## NZr (space group #225), in tension along [100], other stresses relaxed
r²SCAN results
transverse strain (along [010], at 1% tensile strain): -0.2 %
transverse strain (along [010], at 2.5% tensile strain): -0.4 %
transverse strain (along [010], at 5% tensile strain): -0.8 %
transverse strain (along [010], at 7.5% tensile strain): -1.1 %

## Ru (space group #194), under a constant hydrostatic pressure of 4 GPa, in tension along [0001], other stresses relaxed, stress and strain counted from the hydrostatic state
r²SCAN results
remark: past the first instability in r2SCAN
transverse strain (along [2-1-10], at 10% tensile strain): -1.7 %
transverse strain (along [2-1-10], at 12.5% tensile strain): -2.0 %
transverse strain (along [2-1-10], at 15% tensile strain): -2.4 %
transverse strain (along [2-1-10], at 17.5% tensile strain): -2.9 %
transverse strain (along [2-1-10], at 20% tensile strain): -3.3 %
transverse strain (along [2-1-10], at 22.5% tensile strain): -3.7 %

## AlN (space group P63mc), ordered alloy with Si on 1 of 8 Al sites, wurtzite structure, neutral Al7SiN8 cell of symmetry P3m1, in tension along [0001], other stresses relaxed
r²SCAN results
remark: run without spin, though a magnetic state lies lower at the highest stress
transverse strain (perpendicular to the load and to [2-1-10], at 13.8% tensile strain): -1.8 %
transverse strain (perpendicular to the load and to [2-1-10], at 15% tensile strain): -1.8 %

## Al (space group #225), in tension along [111], other stresses relaxed
r²SCAN results
transverse strain (along [1-10], at 1% tensile strain): -0.3 %
transverse strain (along [1-10], at 2.5% tensile strain): -0.6 %
transverse strain (along [1-10], at 5% tensile strain): -1.2 %
transverse strain (along [1-10], at 7.5% tensile strain): -1.6 %
transverse strain (along [1-10], at 10% tensile strain): -2.0 %
transverse strain (along [1-10], at 12.5% tensile strain): -2.3 %

## MoSi2 (space group #139), C11b structure, in tension along [100], other stresses relaxed
r²SCAN results
remark: past the first instability in r2SCAN
transverse strain (along [010], at 15% tensile strain): -3.1 %
transverse strain (along [010], at 16.4% tensile strain): -3.6 %
transverse strain (along [010], at 17.5% tensile strain): -4.4 %
transverse strain (along [010], at 18.1% tensile strain): -4.8 %
transverse strain (along [010], at 18.8% tensile strain): -5.7 %
transverse strain (along [010], at 20% tensile strain): -7.5 %

## GaAs (space group F-43m), ordered alloy with P on 1 of 4 As sites, neutral Ga4As3P cell of symmetry P-43m, in tension along [111], other stresses relaxed
r²SCAN results
transverse strain (perpendicular to the load and to [1-10], at 15% tensile strain): -1.4 %
transverse strain (perpendicular to the load and to [1-10], at 17.5% tensile strain): -1.3 %

## GaP (space group F-43m), in tension along [110], other stresses relaxed
r²SCAN results
transverse strain (perpendicular to the load and to [001], at 1% tensile strain): 0.0 %
transverse strain (perpendicular to the load and to [001], at 2.5% tensile strain): 0.0 %
transverse strain (perpendicular to the load and to [001], at 5% tensile strain): 0.0 %
transverse strain (perpendicular to the load and to [001], at 7.5% tensile strain): 0.0 %
transverse strain (perpendicular to the load and to [001], at 10% tensile strain): 0.0 %
transverse strain (perpendicular to the load and to [001], at 12.5% tensile strain): 0.0 %

## Cu (space group Fm-3m), under a constant hydrostatic pressure of 8 GPa, in tension along [111], other stresses relaxed, stress and strain counted from the hydrostatic state
r²SCAN results
transverse strain (perpendicular to the load and to [1-10], at 1% tensile strain): -0.3 %
transverse strain (perpendicular to the load and to [1-10], at 2.5% tensile strain): -0.6 %
transverse strain (perpendicular to the load and to [1-10], at 5% tensile strain): -1.1 %
transverse strain (perpendicular to the load and to [1-10], at 7.5% tensile strain): -1.6 %
transverse strain (perpendicular to the load and to [1-10], at 10% tensile strain): -1.9 %

## AlRu (space group #221), in tension along [111], other stresses relaxed
r²SCAN results
remark: run without spin, though a magnetic state lies lower at the highest stress; past the first instability in r2SCAN
transverse strain (perpendicular to the load and to [1-10], at 15% tensile strain): -3.6 %
transverse strain (perpendicular to the load and to [1-10], at 17.5% tensile strain): -4.2 %
transverse strain (perpendicular to the load and to [1-10], at 20% tensile strain): -4.9 %
transverse strain (perpendicular to the load and to [1-10], at 22.5% tensile strain): -5.5 %
transverse strain (perpendicular to the load and to [1-10], at 25% tensile strain): -6.0 %
transverse strain (perpendicular to the load and to [1-10], at 27.5% tensile strain): -6.6 %

## NiSi (space group Pnma), MnP-type structure, axes b < a < c, in compression along [100], other stresses relaxed
r²SCAN results
transverse strain (along [010], at 12% compressive strain): 7.3 %
transverse strain (along [010], at 12.5% compressive strain): 7.5 %
transverse strain (along [010], at 12.8% compressive strain): 7.5 %
transverse strain (along [010], at 13% compressive strain): 6.7 %
transverse strain (along [010], at 14% compressive strain): 6.4 %

## Si (space group #227), in tension along [210], other stresses relaxed
r²SCAN results
transverse strain (along [001], at 1% tensile strain): -0.3 %
transverse strain (along [001], at 2.5% tensile strain): -0.8 %
transverse strain (along [001], at 5% tensile strain): -1.6 %
transverse strain (along [001], at 7.5% tensile strain): -2.3 %
transverse strain (along [001], at 10% tensile strain): -3.2 %
transverse strain (along [001], at 12.5% tensile strain): -4.2 %

## Ge (space group Fd-3m), in tension along [110], other stresses relaxed
r²SCAN results
transverse strain (perpendicular to the load and to [001], at 1% tensile strain): 0.0 %
transverse strain (perpendicular to the load and to [001], at 2.5% tensile strain): 0.0 %
transverse strain (perpendicular to the load and to [001], at 5% tensile strain): -0.1 %
transverse strain (perpendicular to the load and to [001], at 7.5% tensile strain): -0.1 %
transverse strain (perpendicular to the load and to [001], at 10% tensile strain): -0.1 %
transverse strain (perpendicular to the load and to [001], at 12.5% tensile strain): 0.0 %

## TaN (space group P-6m2), WC-type structure, under a constant hydrostatic pressure of 8 GPa, in tension along [0001], other stresses relaxed, stress and strain counted from the hydrostatic state
r²SCAN results
transverse strain (along [2-1-10], at 15% tensile strain): -1.8 %

## LiTaO3 (space group R3c), LiNbO3-type structure, in tension along [10-11], other stresses relaxed
r²SCAN results
remark: past the first instability in r2SCAN
transverse strain (perpendicular to the load and to [-12-10], at 15% tensile strain): -0.6 %
transverse strain (perpendicular to the load and to [-12-10], at 17.5% tensile strain): -0.9 %
transverse strain (perpendicular to the load and to [-12-10], at 18.9% tensile strain): -1.1 %
transverse strain (perpendicular to the load and to [-12-10], at 20% tensile strain): -1.4 %
transverse strain (perpendicular to the load and to [-12-10], at 21.2% tensile strain): -1.7 %
transverse strain (perpendicular to the load and to [-12-10], at 22.5% tensile strain): -2.1 %

## Al2O3 (space group R-3c), corundum-type structure, in tension along [10-11], other stresses relaxed
r²SCAN results
transverse strain (along [-12-10], at 13.9% tensile strain): 0.4 %
transverse strain (along [-12-10], at 15% tensile strain): 0.7 %
transverse strain (along [-12-10], at 16.2% tensile strain): 1.0 %
transverse strain (along [-12-10], at 17.5% tensile strain): 1.4 %

## Ta (space group #229), in tension along [221], other stresses relaxed
r²SCAN results
remark: past the first instability in r2SCAN
transverse strain (perpendicular to the load and to [1-10], at 22.5% tensile strain): -8.6 %
transverse strain (perpendicular to the load and to [1-10], at 25% tensile strain): -9.6 %
transverse strain (perpendicular to the load and to [1-10], at 27.5% tensile strain): -10.4 %
transverse strain (perpendicular to the load and to [1-10], at 30% tensile strain): -11.8 %
transverse strain (perpendicular to the load and to [1-10], at 32.5% tensile strain): -13.3 %
transverse strain (perpendicular to the load and to [1-10], at 35% tensile strain): -15.1 %

## HfN (space group #225), in tension along [100], other stresses relaxed
r²SCAN results
transverse strain (perpendicular to the load and to [010], at 1% tensile strain): -0.2 %
transverse strain (perpendicular to the load and to [010], at 2.5% tensile strain): -0.4 %
transverse strain (perpendicular to the load and to [010], at 5% tensile strain): -0.7 %
transverse strain (perpendicular to the load and to [010], at 7.5% tensile strain): -1.0 %

## Si2W (space group #139), C11b structure, under a constant hydrostatic tension of 2 GPa, in tension along [001], other stresses relaxed, stress and strain counted from the hydrostatic state
r²SCAN results
remark: past the first instability in r2SCAN
transverse strain (perpendicular to the load and to [100], at 10% tensile strain): -1.5 %
transverse strain (perpendicular to the load and to [100], at 12.5% tensile strain): -1.9 %
transverse strain (perpendicular to the load and to [100], at 15% tensile strain): -2.2 %
transverse strain (perpendicular to the load and to [100], at 16.2% tensile strain): -2.3 %
transverse strain (perpendicular to the load and to [100], at 17.5% tensile strain): -2.4 %
transverse strain (perpendicular to the load and to [100], at 20% tensile strain): -2.6 %

## LiNbO3 (space group #161), LiNbO3-type structure, in compression along [10-10], other stresses relaxed
r²SCAN results
remark: past the first instability in r2SCAN
transverse strain (along [-12-10], at 18% compressive strain): 3.2 %
transverse strain (along [-12-10], at 20% compressive strain): 3.6 %
transverse strain (along [-12-10], at 21% compressive strain): 3.7 %
transverse strain (along [-12-10], at 22% compressive strain): 3.9 %

## CSi (space group #186), 4H polytype, in tension along [10-11], other stresses relaxed
r²SCAN results
transverse strain (perpendicular to the load and to [-12-10], at 15% tensile strain): -3.2 %
transverse strain (perpendicular to the load and to [-12-10], at 17.5% tensile strain): -3.8 %
transverse strain (perpendicular to the load and to [-12-10], at 19.1% tensile strain): -4.0 %
transverse strain (perpendicular to the load and to [-12-10], at 20% tensile strain): -4.2 %

## C (space group Fd-3m), in compression along [110], other stresses relaxed
r²SCAN results
transverse strain (perpendicular to the load and to [001], at 22.8% compressive strain): 2.1 %
transverse strain (perpendicular to the load and to [001], at 24% compressive strain): 4.0 %
transverse strain (perpendicular to the load and to [001], at 24.5% compressive strain): 4.6 %
transverse strain (perpendicular to the load and to [001], at 25% compressive strain): 6.6 %
transverse strain (perpendicular to the load and to [001], at 26% compressive strain): 14.4 %

## NiAl (space group Pm-3m), under a constant hydrostatic pressure of 4 GPa, in tension along [100], other stresses relaxed, stress and strain counted from the hydrostatic state
r²SCAN results
transverse strain (perpendicular to the load and to [010], at 1% tensile strain): -0.4 %
transverse strain (perpendicular to the load and to [010], at 2.5% tensile strain): -1.0 %
transverse strain (perpendicular to the load and to [010], at 5% tensile strain): -1.9 %
transverse strain (perpendicular to the load and to [010], at 7.5% tensile strain): -2.9 %
transverse strain (perpendicular to the load and to [010], at 10% tensile strain): -3.8 %
transverse strain (perpendicular to the load and to [010], at 12.5% tensile strain): -4.7 %

## W (space group #229), in tension along [221], other stresses relaxed
r²SCAN results
transverse strain (along [1-10], at 1% tensile strain): -0.3 %
transverse strain (along [1-10], at 2.5% tensile strain): -0.8 %
transverse strain (along [1-10], at 5% tensile strain): -1.5 %
transverse strain (along [1-10], at 7.5% tensile strain): -2.0 %
transverse strain (along [1-10], at 10% tensile strain): -2.5 %
transverse strain (along [1-10], at 12.5% tensile strain): -2.8 %

## NNb (space group #225), in tension along [110], other stresses relaxed
r²SCAN results
remark: in r2SCAN the structure is unstable, or nearly so, even before it's strained
transverse strain (along [001], at 7.2% tensile strain): -0.9 %
transverse strain (along [001], at 7.5% tensile strain): -0.9 %

## Rh (space group #225), in tension along [110], other stresses relaxed
r²SCAN results
transverse strain (perpendicular to the load and to [001], at 1% tensile strain): -0.1 %
transverse strain (perpendicular to the load and to [001], at 2.5% tensile strain): -0.2 %
transverse strain (perpendicular to the load and to [001], at 5% tensile strain): -0.4 %
transverse strain (perpendicular to the load and to [001], at 7.5% tensile strain): -0.7 %
transverse strain (perpendicular to the load and to [001], at 8.8% tensile strain): -0.8 %
transverse strain (perpendicular to the load and to [001], at 10% tensile strain): -1.0 %

## HfO2 (space group #14), baddeleyite structure, axes a < b < c, β = 100°, in compression along [001], other stresses relaxed
r²SCAN results
transverse strain (along [010], at 0.8% compressive strain): 0.3 %
transverse strain (along [010], at 2% compressive strain): 0.7 %
transverse strain (along [010], at 4% compressive strain): 1.2 %
transverse strain (along [010], at 6% compressive strain): 1.7 %
transverse strain (along [010], at 8% compressive strain): 2.1 %
transverse strain (along [010], at 10% compressive strain): 2.4 %

## CeO2 (space group Fm-3m), fluorite-type structure, in tension along [110], other stresses relaxed
r²SCAN results
remark: past the first instability in r2SCAN
transverse strain (perpendicular to the load and to [001], at 30% tensile strain): -8.7 %
transverse strain (perpendicular to the load and to [001], at 32.5% tensile strain): -8.9 %
transverse strain (perpendicular to the load and to [001], at 35% tensile strain): -9.2 %

## Al3Sc (space group #221), L12 structure, in tension along [111], other stresses relaxed
r²SCAN results
transverse strain (perpendicular to the load and to [1-10], at 15% tensile strain): -1.3 %
transverse strain (perpendicular to the load and to [1-10], at 17.5% tensile strain): -1.5 %
transverse strain (perpendicular to the load and to [1-10], at 20% tensile strain): -1.6 %
transverse strain (perpendicular to the load and to [1-10], at 22.5% tensile strain): -1.7 %
transverse strain (perpendicular to the load and to [1-10], at 25% tensile strain): -1.8 %

## Pd (space group #225), in tension along [110], other stresses relaxed
r²SCAN results
remark: a lower, probably false magnetic state was set aside; run without spin, though a magnetic state lies lower at the highest stress
transverse strain (along [001], at 1% tensile strain): -0.8 %
transverse strain (along [001], at 2.5% tensile strain): -2.1 %
transverse strain (along [001], at 3.8% tensile strain): -3.4 %
transverse strain (along [001], at 4.4% tensile strain): -4.2 %
transverse strain (along [001], at 5% tensile strain): -4.9 %
transverse strain (along [001], at 7.5% tensile strain): -7.4 %

## InP (space group F-43m), ordered alloy with Sc on 1 of 8 In sites, neutral In7ScP8 cell of symmetry F-43m, in tension along [111], other stresses relaxed
r²SCAN results
transverse strain (perpendicular to the load and to [1-10], at 15% tensile strain): -2.6 %
transverse strain (perpendicular to the load and to [1-10], at 16.8% tensile strain): -2.7 %
transverse strain (perpendicular to the load and to [1-10], at 17.5% tensile strain): -2.7 %
transverse strain (perpendicular to the load and to [1-10], at 18.8% tensile strain): -2.6 %
transverse strain (perpendicular to the load and to [1-10], at 20% tensile strain): -2.5 %

## AsIn (space group #216), in tension along [100], other stresses relaxed
r²SCAN results
transverse strain (perpendicular to the load and to [010], at 1% tensile strain): -0.4 %
transverse strain (perpendicular to the load and to [010], at 2.5% tensile strain): -0.9 %
transverse strain (perpendicular to the load and to [010], at 5% tensile strain): -1.6 %
transverse strain (perpendicular to the load and to [010], at 7.5% tensile strain): -2.4 %
transverse strain (perpendicular to the load and to [010], at 10% tensile strain): -3.1 %
transverse strain (perpendicular to the load and to [010], at 12.5% tensile strain): -3.7 %